Within transition-state theory on rev-vdW-DF2//r2SCAN+rVV10, the reaction [C5H7O2]* + Zr(NMe2)4 → NMe2* + [C5H7O2]Zr(NMe2)3* (Zr(NMe2)4 = tetrakis(dimethylamido)zirconium) at a full inhibitor layer of acetylacetone (enol) (bound by Hacac → C5H7O2* + ½ H2; 3.4 per nm²), less one molecule per cell, on bare TiN(100) surface (1.78 nm² slab cell, gas phase at 10 Pa) (remark: not checked against measurements; from a constrained structure, not a true saddle; other bonds change too; the product can fall back, so it assumes a further step that takes 1 s; the top may be a constrained point on the way into the layer; with estimated vibrations) is found to have a log10 of the net turnover frequency in s⁻¹ at 150 °C, neglecting competing reactions of -22.6 and a log10 of the net turnover frequency in s⁻¹ at 250 °C, neglecting competing reactions of -21.2.

Within transition-state theory on ωB97M-V//r2SCAN+rVV10, trichloro(cyclopentadienyl)hafnium adsorbed on a full inhibitor layer of aniline (bound by aniline + OH* → C6H6N* + H2O; 4.2 per nm²) on amorphous HfO₂ with 6.7×10¹⁴ OH/cm² (simulation cell cross-section 1.19 nm²) (remark: not checked against measurements; one patch of a glass that a learned potential made; with estimated vibrations) is found to have a log10 of the rate constant for non-dissociative desorption in s⁻¹ at 150 °C of 10.9, a log10 of the rate constant for non-dissociative desorption in s⁻¹ at 250 °C of 12.2 and a log10 of the rate constant for non-dissociative desorption in s⁻¹ at 350 °C of 13.1.

Within transition-state theory on HSE06-D3(BJ)//r2SCAN+rVV10, the reaction PhPO3H2 → C6H6O3P* + H* (by O-H scission, opening one of the surface's Si-O bonds; PhPO3H2 = phenylphosphonic acid) on model SiOCH: methylated a-SiO₂, 2.8 Si-CH₃ nm⁻², 1.4 OH nm⁻² (1.45 nm² slab cell, gas phase at 10 Pa) (remark: r2SCAN+rVV10 missed its lab check on sticking probabilities; a lower path may exist; one patch of a glass that a learned potential made; the product can fall back, so it assumes a further step that takes 1 s; the slab may have a lower form; with estimated vibrations) is found to have a log10 of the net turnover frequency in s⁻¹ at 150 °C, neglecting competing reactions of -10.4, a log10 of the net turnover frequency in s⁻¹ at 250 °C, neglecting competing reactions of -9.5, a log10 of the net turnover frequency in s⁻¹ at 350 °C, neglecting competing reactions of -10.5 and a log10 of the net turnover frequency in s⁻¹ at 450 °C, neglecting competing reactions of -11.2.

The reaction Ru(tmm)(CO)3 → Ru(tmm)(CO)2* + CO* (Ru(tmm)(CO)3 = tricarbonyl(trimethylenemethane)ruthenium) at a full inhibitor layer of benzenethiol (bound by PhSH → C6H5S* + ½ H2; 1.9 per nm²), less one molecule per cell, on bare Ru(0001) (1.57 nm² cell, gas at 10 Pa) was studied in transition-state theory on rev-vdW-DF2//r2SCAN+rVV10 (remark: not checked against measurements; an unconfirmed saddle; the inhibitors move aside, over an unknown barrier; with estimated vibrations), where its Arrhenius activation energy of the reaction from the adsorbed state at 250 °C equals 0.07 eV, its decadic logarithm of the rate coefficient in s⁻¹ for reaction out of the adsorbed state at 250 °C equals 12.4, its log10 of the reverse rate constant in s⁻¹ at 250 °C equals 10.3 and its lg(r_f / s⁻¹) per site, reverse reaction excluded, T = 250 °C equals 4.2.

The reaction MoF6 → MoF5* + F* at a full inhibitor layer of butanethiol (bound by BuSH → C4H9S* + ½ H2; 6.1 per nm²), less one molecule per cell, on bare W(110) (1.48 nm² cell) was studied in rev-vdW-DF2//r2SCAN+rVV10 (remark: not checked against measurements; the inhibitors move aside, over an unknown barrier; the reference layer relaxed to a lower form), where its reaction energy before product desorption, relative to the separated reactants equals -3.22 eV.

Within r2SCAN+rVV10, the reaction C12H28NSi* + H2O → SiMe2(nOct)(NMe2) + OH* at a full inhibitor layer of (dimethylamino)dimethyl(octyl)silane (bound by SiMe2(nOct)(NMe2) → SiC12H28N* + ½ H2; 1.3 per nm²) on pristine Cu(111) (simulation cell cross-section 1.48 nm²) (remark: this method missed its lab check on layers' densities and losses) is found to have a reaction energy before product desorption, relative to the separated reactants of -0.69 eV, a ΔE_r for non-interacting reactants going to non-interacting products of 1.01 eV, a reaction energy from the separated reactants to the separated products, with the surface annealed of 0.88 eV and a by-product desorption energy of 1.70 eV.